Calculated properties

PBEsol ΔSCF on HSE06 geometries predicts that a Si atom (bonded to 3 O at 1.61 to 1.66 Å and 1 Si at 2.52 Å; 1.2 Å from the defect's centre; 2.4 Å into the amorphous SiO2 from the Si0.75Ge0.25/SiO2 interface at the channel's upper face) at an O vacancy (charge 0; 2.2 Å into the amorphous SiO2 from the Si0.75Ge0.25/SiO2 interface at the channel's upper face) in a stack of HfO2/SiO2 on Si0.75Ge0.25(001) strained to Si (remark: atoms' shifts narrowly missed their lab check; one small model of the interface; the alloy is an ordered stand-in; the frozen core made Si's shifts 12% too large in test molecules) has a ΔE<sub>B</sub>(Si 2p) relative to the same atom in the defect-free system of -0.72 eV, a Si 2p binding-energy shift excluding final-state screening, vs. the same atom with no defect of -0.13 eV and a core-hole screening contribution to the Si 2p shift with respect to the same atom in the absence of the defect of -0.59 eV.
HSE06-D3(BJ)//r²SCAN+rVV10 gives the reaction O-H* + Cu(acac)2 → O-Cu(acac)* + Hacac (first ligand exchange) on α-cristobalite SiO<sub>2</sub>(101) with 4.9 Q3 silanols (single Si-OH) per nm² (A = 1.63 nm² per surface cell) (remark: not checked against measurements) a ΔE<sub>ads</sub> before reaction (negative if bound) of -1.49 eV, an energy of the separated products relative to the separated reactants of 0.01 eV, a reaction energy from separated reactants to separated products, best site found of -0.04 eV, a reaction energy to the adsorbed product state, referenced to the separated reactants, before desorption of -1.18 eV and an energy of desorption of the gaseous product of 1.19 eV.
optB88-vdW//rev-vdW-DF2 predicts that breakdown of Rh(CH<sub>2</sub>CHCH<sub>2</sub>)<sub>3</sub>* into Rh(CH<sub>2</sub>CHCH<sub>2</sub>)<sub>2</sub>* and CH<sub>2</sub>CHCH<sub>2</sub>* on an Rh(111) surface carrying a preadsorbed H layer of 12.7 atoms per nm² (in-plane cell area 1.57 nm²) (remark: the same calculation in rev-vdW-DF2 missed its lab check on clean surfaces' barriers; the clean surface was searched harder than the layer; DFT didn't follow the whole path; the clean surface's value is doubtful) has a difference in gas-referenced transition-state energy between the covered and clean surfaces (covered − clean) of -0.09 eV.
DFT (r2SCAN) predicts that a Ga atom (with a share of the trapped electrons; neighbours O at 1.90, 1.90 and 1.96 Å; H at 1.86 Å; nearest metal Ga at 2.43 Å; 1.58 Å from the defect) at an O vacancy holding one H (charge -1; as H on metal; the missing O was bonded to 3 Ga; nearest metals Ga at 1.6 Å, Ga at 1.8 Å, Ga at 2.1 Å, Ga at 3.4 Å and Ga at 3.4 Å) in amorphous GaZnO_x (Ga/Zn = 5/1) (remark: not checked against measurements; a learned potential made the glass; metals trap two of the electrons, and in HSE06 such forms are almost never as stable as charge +1; without the cell's charged background, about 0.2 eV higher per unit of positive charge; with the core hole its sign may differ) has an initial-state gallium 1s core-electron binding energy minus its mean value in the film without defects of 0.13 eV and a ΔE<sub>B</sub>(Ga 1s, initial state) with respect to the same site in the defect-free cell of -0.11 eV.
DFT (PBEsol) predicts that a 3-atom Ir cluster on clean beta-phase Mo<sub>2</sub>N(001) (not reacted with the substrate) (remark: the same calculation in r2SCAN+rVV10 missed its lab check; rests on an intact structure that is metastable against reacting with the surface) has an energy of the heaped or upright form less the flat-lying form of 0.35 eV.
rev-vdW-DF2 gives an adlayer of NO on Co/Si-terminated CoSi2(110) (1.21 nm² cell) (remark: not checked against measurements; the surface itself rearranges; at best metastable in rev-vdW-DF2; a forced packing, past saturation) an average chemisorption or physisorption energy per adsorbate at 13.2 per nm², negative if bound of -1.39 eV.
DFT (r2SCAN) predicts that O interstitial in amorphous In-Ga-Zn-O (In:Ga:Zn = 2:3:1) (charge 0, as a peroxide ion, with O bonded to In at 2.16 Å, In at 2.26 Å, and O bonded to In at 2.16 Å, In at 2.24 Å) (remark: a learned potential made the glass) has an O–O bond distance of 1.494 Å, a maximum harmonic wavenumber ν̃_max of the defect atoms, host held fixed of 874 cm-1 and a ⟨q<sub>Bader</sub>⟩ of those O atoms of -0.72 e.
RPBE//r²SCAN+rVV10 gives the reaction N-H* + HfCl4 → N-HfCl3* + HCl (first ligand exchange) on β-Si<sub>3</sub>N<sub>4</sub>(10-10) surface with 4.5 NH<sub>2</sub>/nm² and 4.5 NH/nm² (A = 1.32 nm² per surface cell) (remark: r2SCAN+rVV10 missed its lab check on barriers) an E<sub>a</sub> (relative to the adsorbed state) of 0.51 eV, an E<sub>TS</sub> relative to separated reactants of -0.29 eV, an energy barrier of the reverse surface reaction, from adsorbed products of 0.18 eV and an overall energy barrier including desorption (largest rise from any state to a later one) of 1.22 eV.
hybrid DFT (HSE06) predicts that parkerite (Ni<sub>3</sub>Bi<sub>2</sub>S<sub>2</sub>) (structure relaxed with r2SCAN, axes chosen so that a > b > c) has a ρλ (constant λ, from direction-averaged σ) of 21.4 ×10⁻¹⁶ Ω m².
hybrid DFT (HSE06) gives a H interstitial paired with a H interstitial (H<sub>i</sub>–H<sub>i</sub>) in corundum (Al<sub>2</sub>O<sub>3</sub>) (charge +1, spin 1/2, about C1 symmetry, nucleus: O with 4 Al at 1.86 to 2.00 Å and 2 H at 1.99 to 2.12 Å, 2.12 Å from the atom with the most spin) (remark: this charge is never the stable one) a ¹⁷O A-tensor eigenvalue of smallest magnitude of -18.7 MHz, a principal component of A(¹⁷O) with the second-largest magnitude of -18.8 MHz, a ¹⁷O principal hyperfine coupling constant (largest in magnitude) of -46.9 MHz and a core-polarisation term of the isotropic ¹⁷O HFCC of 7.08 MHz.
optB88-vdW//rev-vdW-DF2 predicts that the CO* adlayer on C49-TiSi<sub>2</sub>(021) (Si termination, a < c < b) (in-plane cell area 1.36 nm²) (remark: not checked against measurements) has an average chemisorption or physisorption energy per adsorbate at 0.7 per nm², negative if bound of -1.09 eV, an average chemisorption or physisorption energy per adsorbate at 2.2 per nm², negative if bound of -1.12 eV, an average chemisorption or physisorption energy per adsorbate at 3.7 per nm², negative if bound of -1.13 eV, an average chemisorption or physisorption energy per adsorbate at 5.9 per nm², negative if bound of -1.11 eV, an average chemisorption or physisorption energy per adsorbate at 7.4 per nm², negative if bound of -1.09 eV and an average chemisorption or physisorption energy per adsorbate at 9.6 per nm², negative if bound of -0.92 eV.
r²SCAN on HSE06 geometries predicts that substitutional N on the O site (N<sub>O</sub>) in anatase TiO<sub>2</sub> (charge 0, spin 1/2, about C2v symmetry, nucleus: O with 3 Ti at 1.92 to 2.00 Å, 4.07 Å from the atom with the most spin) (remark: this charge is never the stable one) has a C<sub>Q</sub>(¹⁷O) of -1.08 MHz and an atomic spin population (Voronoi partitioning) of -0.002 electrons.
scalar-relativistic LDA predicts that an isolated Si⁰–Cu⁰ atom pair (lowest-energy electronic solution found, vs. two non-interacting atoms) (remark: not checked against measurements) has a potential energy of interaction with the atoms 0.2 Å apart of 7730.8 eV, a potential energy of interaction with the atoms 0.25 Å apart of 4876.9 eV, a potential energy of interaction with the atoms 0.3 Å apart of 3182.2 eV, a potential energy of interaction with the atoms 0.35 Å apart of 2152.5 eV, a potential energy of interaction with the atoms 0.4 Å apart of 1495.5 eV and a potential energy of interaction with the atoms 0.45 Å apart of 1068.0 eV.
DFT (r2SCAN) gives Th at the fcc Ir Σ9 (221)[1-10] symmetric tilt GB (solute replacing Ir at 0.6 Å from the GB plane, coverage of 1 atom per 0.89 nm²) (remark: this method missed its lab check) an E<sub>seg</sub> relative to a substitutional site in bulk Ir (negative if bound) of -0.89 eV.
DFT (r2SCAN) gives a Zn atom (bonded to 4 O; 3.77 Å from the defect) (the higher in coupling of 2 such) at an O vacancy holding two H (charge 0; as two H on metals; the missing O was bonded to 2 Ga and 1 Zn; nearest metals Ga at 1.7 Å, Zn at 2.0 Å, Ga at 2.0 Å, Ga at 3.1 Å and In at 3.4 Å) in amorphous 1:3:2 indium-gallium-zinc oxide (remark: such values missed their lab check; a learned potential made the glass) a ⁶⁷Zn quadrupolar coupling constant C_Q of 22.8 MHz and an EFG asymmetry parameter η of 0.74.
hybrid DFT (HSE06) predicts that substitutional Re on the Ga site (Re<sub>Ga</sub>) in wurtzite GaN in P6<sub>3</sub>mc (remark: spin-orbit coupling matters here, and is left out; less sure for a partly filled d or f shell; a charge may not be stable; the host's gap may be too narrow) has a transition level ε(+4/+3) measured from the VBM of 0.19 eV and a transition level ε(+4/+3) measured down from the CBM of 3.02 eV.
optB88-vdW//rev-vdW-DF2 predicts that the reaction SiH2OC(CH3)(CHC(CH3)(O))* → acac* + SiH2* on Sc/Si-terminated ScSi(010) (axes c < a < b) (acac: acetylacetonate) (remark: not checked against measurements; the program warned about an electronic state) has a Δ<sub>r</sub>E for separately adsorbed species of -0.38 eV.
DFT (r2SCAN) gives an O atom (bonded to 1 In, 1 Ga and 1 Zn; to 2 In, 1 Ga and 1 Zn without the defect; 1.90 Å from the defect) at an O vacancy (charge 0; the missing O was bonded to 1 In, 1 Ga and 2 Zn; nearest metals Zn at 2.1 Å, Ga at 2.2 Å, In at 2.3 Å, Zn at 2.4 Å and Zn at 3.0 Å) in low-density amorphous InGaZnO<sub>4</sub> (4.75 g/cm³) (remark: not checked against measurements; a learned potential made the glass; with the core hole its sign may differ) an initial-state oxygen 1s core-electron binding energy minus its mean value in the film without defects of -0.48 eV and a ΔE<sub>B</sub>(O 1s, initial state) with respect to the same site in the defect-free cell of -0.41 eV.
rev-vdW-DF2 gives SiHCl<sub>3</sub>(ads) → SiHCl<sub>2</sub>(ads) + Cl(ads) on the Cu(111) surface a Si-Cl separation at the saddle point for the dissociating bond of 2.14 Å, an imaginary frequency of the transition state (magnitude, rigid slab) of 157 cm-1, a transition-state net Bader charge of the adsorbate of -0.26 e and a ZPE correction to E<sub>a</sub>,fwd of -0.03 eV.
RPBE on rescaled r²SCAN geometries gives S trapped at a vacancy in Pd in Fm-3m (vacancies in equilibrium, under 1 bar each of H2S and H2, if no compound forms) (remark: not checked against measurements; run without spin, though r2SCAN would give the crystal moments) a base-10 logarithm of the solid solubility of sulfur at 100 °C in atoms per matrix atom of -7.7, a base-10 logarithm of the solid solubility of sulfur at 400 °C in atoms per matrix atom of -4.8 and a base-10 logarithm of the solid solubility of sulfur at 800 °C in atoms per matrix atom of -3.3.
DFT (r2SCAN) gives F on O's site in amorphous In-Ga-Zn oxide (In:Ga:Zn = 3:1:1) (charge +1, as a fluoride ion, with F bonded to Zn at 2.07 Å, In at 2.11 Å, In at 2.12 Å) (remark: a learned potential made the glass) a maximum harmonic wavenumber ν̃_max of the defect atoms, host held fixed of 448 cm-1 and a net charge on that F (Bader partitioning) of -0.78 e.
optB88-vdW//rev-vdW-DF2 predicts that the surface reaction CH<sub>3</sub>NH_ads → CH<sub>3</sub>N_ads + H_ads on TiN(100), N/Ti termination (remark: the same calculation in rev-vdW-DF2 missed its lab check) has a barrier height from the adsorbed reactant to the transition state of 1.53 eV.
DFT (r2SCAN) gives a Ga vacancy near the interface of Al2O3 on GaN(0001) (0.8 Å inside GaN from its Ga-polar (0001) interface with Al<sub>2</sub>O<sub>3</sub> (interface 1), bonded to 3 N and 1 O) (remark: one site in one model; a metastable level in HSE06; includes a wider rearrangement of the stack; not converged with the cell's size; the same calculation in HSE06 missed its lab check) a thermodynamic charge transition level ε(-1/-2) referenced to the GaN valence band maximum of 1.20 eV.
PBEsol with spin–orbit coupling + Landauer transport gives the (10-12)[1-210] symmetric tilt grain boundary in hcp Re (remark: the same calculation in r2SCAN missed its lab check) a Sharvin-corrected specific resistance of 0.813 fΩ m², a mean electron reflection probability of 44.7 % and a Landauer G/A of 0.5496 ×10¹⁵ S/m².